{"compound": "interstitially incorporated V in amorphous Ti47N33O20", "system": "seeded in the largest open-volume sites and relaxed, site-averaged", "method": "PBEsol on r²SCAN geometries", "remark": "the same calculation in r2SCAN missed its lab check; a learned potential made the glass; an estimate, as the glass settled further at some sites; single hops understate the barrier to diffusion", "insertion energy at the transition state of the easiest hop, with respect to bulk V [eV]": 1.31}
{"compound": "underdense amorphous InGaZnO4 of density 4.75 g/cm³", "system": "In atom (neighbours O at 2.05, 2.13 and 2.16 Å; nearest metal Zn at 3.02 Å; 2.11 Å from the defect) with the most spin in its sphere at an O vacancy (charge +1; the missing O was bonded to 2 In and 1 Zn; nearest metals In at 2.1 Å, Zn at 2.4 Å, Zn at 2.8 Å, Zn at 3.7 Å and Ga at 4.0 Å)", "method": "HSE06 on r²SCAN geometries", "remark": "a learned potential made the glass; this form is never the stable one in HSE06", "site-projected s spin magnetisation (PAW sphere) [electrons]": 0.251, "p-orbital spin population in the atom's PAW sphere [electrons]": 0.095, "d-orbital spin population in the atom's PAW sphere [electrons]": -0.001}
{"compound": "α-quartz SiO2(0001) with 9.7 geminal silanols per nm²", "system": "band of the O-H stretch of hydrogen-bonded OH bonded to Si (the higher in wavenumber of 2 such; one mode per cell) at the reacting site before the step O-H* + SiMe3(NMe2) → O-SiMe3* + HNMe2, 1.4 nm² cell", "method": "PBEsol", "d_avg of the bonds involved in the stretching mode [Å]": 0.990}
{"compound": "interstitially incorporated K in amorphous Ni50Ta50", "system": "seeded in the largest open-volume sites and relaxed, site-averaged", "method": "PBEsol on r²SCAN geometries", "remark": "not checked against measurements; a learned potential made the glass", "E_sol (ref. bulk K) [eV]": 5.88, "insertion energy at the transition state of the easiest hop, with respect to bulk K [eV]": 7.28}
{"compound": "an extra Zr atom in amorphous HfO2", "system": "charge +4, Fermi level at mid-gap, mean over cells' lowest sites", "method": "r²SCAN+rVV10 on r²SCAN geometries", "remark": "not checked against measurements; a learned potential made the glass", "E_sol (ref. bulk Zr) [eV]": -4.16, "E_sol (ref. free Zr atom) [eV]": -10.11}
{"compound": "H-terminated Si(110) (one H per surface Si atom)", "system": "etch step (*Si)(*SiH)2SiH + H2O(g) + NH3(g) → (*Si)(*SiH)2Si(OH) + H2(g) + NH3(g) (H2O replacing H, with NH3 as the proton's relay), supercell cross-section 1.25 nm²", "method": "r²SCAN+rVV10", "Si-O distance at the transition state (a bond that the reaction forms) [Å]": 1.75, "N-H distance at the transition state (a bond that the reaction forms) [Å]": 1.04, "H-H distance at the transition state (a bond that the reaction forms) [Å]": 1.29, "scissile O–H bond length in the transition structure [Å]": 1.81, "scissile N–H bond length in the transition structure [Å]": 1.11, "scissile Si–H bond length in the transition structure [Å]": 1.62}
{"compound": "reaction IrO(cod)* → Ir(cod)* + O* on Ir(100)", "system": "cod: 1,5-cyclooctadiene", "method": "rev-vdW-DF2", "remark": "this method puts whole depositions too far uphill", "reaction energy E_rxn, non-interacting separate adsorbates [eV]": -0.42}
{"compound": "monoclinic HfO2", "space_group": "P2_1/c", "system": "Nb-Si pair (Nb_Hf–Si_Hf), μ_tot(q = -1) = 2 μB, μ_tot(q = -2) = 1 μB, q = -2 in a metastable atomic configuration", "method": "HSE06", "remark": "from an extrapolated curve; such barriers missed their lab check, and real ones can be far lower", "Marcus barrier height for electron trapping at the defect with charge -1 [eV]": 0.09}
{"compound": "TaSi2", "space_group": "P6_222", "system": "substitutional vanadium on the Ta site", "method": "RPBE on r²SCAN geometries", "remark": "not checked against measurements", "solution energy of V relative to bulk V and bulk Ta [eV]": 0.17}
{"compound": "sequential thermal exposure of Ni/Si-terminated NiSi(010) (axes b < a < c) to NiCl2 and then SiH3Cl for NiSi ALD", "system": "doses: 10 Pa for 2 s then 100 Pa for 10 s, with 5 s purges", "method": "a mean-field microkinetic model on RPBE//rev-vdW-DF2 (worse than guessing on published processes)", "remark": "this model missed its lab check; growth may be false or begin too cold, as the functionals may put it too far downhill; growth from the precursor alone may be false; some by-products' volatility is assumed; saturation is unsure, as dense layers rebuild the surface; self-limited growth; the amount may depend on the film's assumed reach", "net Ni loading per cycle at T = 200 °C [atoms/nm²]": 10, "net Si loading per cycle at T = 200 °C [atoms/nm²]": 9.3}
{"compound": "substitutional P on Al sites at the IrAl(110)/TaN(0001) interface (WC-type TaN, Ta-terminated)", "system": "energetically preferred site, 1.14 nm² of interface per solute atom, 9:16 surface cells matched at 5.9°, mismatch strain of -0.4% and -4.2% taken up by TaN", "method": "r2SCAN", "remark": "an idealized interface, with no sites tried inside the TaN", "distance from the P solute to the nearest Ir atom [Å]": 2.38, "distance from the P solute to the nearest Ta atom [Å]": 2.49, "distance from the P solute to the nearest Al atom [Å]": 3.00, "Bader partial charge of the P impurity atom [e]": -0.38, "P solute Voronoi volume [Å³]": 13.7}
{"compound": "interstitial hydrogen close to the interface between HfO2 and GaAs(110)", "system": "1.9 Å into the GaAs from interface 2, the lower (110) face of GaAs against HfO2, bonded to 1 As + 1 Ga at charge +1, bonded to 1 Ga at charge -1", "method": "HISS", "remark": "one site in one model; includes a wider rearrangement of the stack; not converged with the cell's size; its depth differs with its charge; the same calculation in HSE06 missed its lab check", "Hubbard U of the defect level, U_eff, with q = 0 as the middle charge state [eV]": -1.05}
{"compound": "amorphous indium zinc oxide with an atomic In:Zn ratio of 1:3", "system": "Zn atom (bonded to 4 O; 2.41 Å from the defect) at interstitial H (charge -1; as H on metal; nearest metals Zn at 1.6 Å, In at 1.9 Å, Zn at 2.4 Å, Zn at 3.1 Å and Zn at 3.4 Å)", "method": "LAK on r²SCAN geometries", "remark": "such values missed their lab check; a learned potential made the glass; usually not the lowest form at this charge; the sign means little, as η is near 1", "⁶⁷Zn quadrupolar coupling constant C_Q [MHz]": 30.6}
{"compound": "amorphous indium tungsten oxide (In:W = 14:1 in atomic ratio) with interstitial hydrogen", "system": "mean over samples, Fermi level at the conduction band minimum, against ½H2", "method": "r2SCAN", "remark": "a learned potential made the glass; not checked against measurements; single trapped electrons weren't searched, and may be lower in hybrids", "E_form (q = +1, most stable site) [eV]": -1.57, "most-stable-site formation energy (charge -1, only hydridic H counted at -1) [eV]": 1.05}
{"compound": "otherwise H-passivated Ge(001)-2×1 surface", "system": "reaction BCl2* + H* → BCl* + HCl(g) (elimination from an adsorbed fragment; the group's Cl leaves with the other site's H, and its B atom bonds to that site) at neighbouring atoms of two dimers in one row (Ge-BCl2 and Ge-H), periodic surface cell, 2.56 nm²", "method": "r²SCAN+rVV10", "remark": "not checked against measurements; a higher saddle may lie on the way", "activation barrier [eV]": 2.62, "reverse barrier from the adsorbed products [eV]": 0.59}
{"compound": "hydroxylated monoclinic ZrO2(-111) surface (4.5 bridging OH/nm²)", "system": "Mg atom (bonded to 5 C, and to 2 O of the surface) of intact adsorbed MgCp2, surface concentration Γ = 0.75 nm⁻²", "method": "r²SCAN on r²SCAN+rVV10 geometries", "remark": "partly dissociated, with a bond stretched by over 18%; a bond of the surface opens", "ground-state partial charge on Mg from Bader analysis [e]": 1.67, "Q_Bader of Mg (final state, incl. core-hole charge) [e]": 2.14, "number of electrons gained by the adsorbate on core-hole formation from Bader analysis, which overestimates the charge transfer": 0.20}
{"compound": "Ga dangling bond with two As and one O back-bond near the Al2O3/cation-terminated In0.5Ga0.5As(001) interface", "system": "0.5 Å into the In0.5Ga0.5As from interface 1, the upper cation-terminated (001) face of In0.5Ga0.5As against Al2O3, total charge 0, reaction: Ga-H + H2O → Ga-OH + H2", "method": "r²SCAN + harmonic transition-state theory", "remark": "one path at one site in one model; only H's modes are counted, with one too many at the saddle; no tunnelling; not checked against measurements", "k_H/k_D for the forward reaction at 125 °C": 1.7, "k_H/k_D for the forward reaction at 400 °C": 1.2}
{"compound": "AlSb", "space_group": "F-43m", "system": "stretched along [100], otherwise unconstrained", "method": "RPBE", "remark": "the same calculation in r2SCAN missed its lab check", "ideal tensile strength (first maximum of the true stress) [GPa]": 13.6}
{"compound": "amorphous In-Ga-Zn oxide (In:Ga:Zn = 2:1:1)", "system": "O atom (bonded to 3 In and 1 Ga; 3.45 Å from the defect) at an O vacancy with one H 2.6 Å away (charge -1; as H on metal; the missing O was bonded to 2 In and 2 Zn; the metals nearest to the vacant site are Zn at 1.6 Å, In at 1.9 Å, In at 2.1 Å, Zn at 2.5 Å and Zn at 3.5 Å)", "method": "r2SCAN", "remark": "not checked against measurements; a learned potential made the glass; metals trap two of the electrons, and in HSE06 such forms are almost never as stable as charge +1; without the cell's charged background, about 0.2 eV higher per unit of positive charge; with the core hole its sign may differ", "initial-state O 1s core-level shift (CLS) from the mean O binding energy in the defect-free film [eV]": 0.53, "O 1s binding energy shift without final-state effects, relative to the same atom in the absence of the defect [eV]": 0.10}
{"compound": "cubic diamond (C)", "system": "substitutional Li impurity, charge 0, spin 3/2, about C3v symmetry, nucleus: Li with 4 C at 1.74 to 1.78 Å, part of the defect, 1.74 Å from the atom with the most spin", "method": "r²SCAN on HSE06 geometries", "⁷Li Fermi contact coupling A_iso [MHz]": -1.43, "axial component b of the ⁷Li hyperfine tensor (A∥ = A_iso + 2b) [MHz]": 0.62, "e²qQ/h for ⁷Li [MHz]": 0.00, "integrated spin magnetization in the atom's Voronoi volume [electrons]": 0.301}
{"compound": "amorphous In-Ga-Zn-O (In:Ga:Zn = 2:3:1)", "system": "O atom (neighbours Ga at 1.96 Å (which has 5 O), Zn at 2.06 Å (5 O), In at 2.11 Å (5 O), In at 2.32 Å (5 O); 2.42 Å from the defect) at an O vacancy (charge +2; the missing O was bonded to 2 In, 1 Ga and 1 Zn; nearest metals In at 2.1 Å, Ga at 2.2 Å, In at 2.3 Å, Zn at 2.6 Å and In at 3.2 Å), smeared by 1 eV, energy axis anchored to the peak position measured for ZnO", "method": "r²SCAN with half a core hole", "remark": "such values missed their lab check; a learned potential made the glass", "E_onset (O K-edge, σ = 0.25 Mb) [eV]": 531.71, "O K-edge XAS centroid (528–548 eV) [eV]": 538.58, "O K-edge XAS peak position (1st of 2 peaks) [eV]": 535.2, "hν at the 2nd of 2 O K-edge absorption maxima [eV]": 545.4}
{"compound": "pristine Au(111)", "system": "ordered monolayer of the carboxylic acid C13H23F3O2 (R-COOH → RCOO* + ½ H2, R = 12,12,12-trifluorododecyl), molecules packed at 4.58 per nm², 1 to a cell", "method": "rev-vdW-DF2", "remark": "this kind of calculation missed its lab check; without the herringbone reconstruction", "ML thickness (top atom of uncoated substrate to top atom of film, leaving out H) [Å]": 16.5}
{"compound": "GaP", "system": "Mg-O pair (Mg_Ga–O_P), charge -1, spin 1/2, about Cs symmetry, nucleus: Mg with 1 O at 2.00 Å and 3 P at 2.53 to 2.54 Å, part of the defect, 3.41 Å from the atom with the most spin", "method": "r²SCAN on HSE06 geometries", "²⁵Mg quadrupolar coupling constant C_Q [MHz]": -9.59, "integrated spin magnetization in the atom's Voronoi volume [electrons]": 0.034}
{"compound": "the reaction CHCCHCHO* → CHCCHCO* + H* on Rh(100)", "method": "optB88-vdW//rev-vdW-DF2", "remark": "the same calculation in rev-vdW-DF2 missed its lab check", "forward barrier E_a,fwd, referenced to the adsorbed reactant [eV]": 0.67}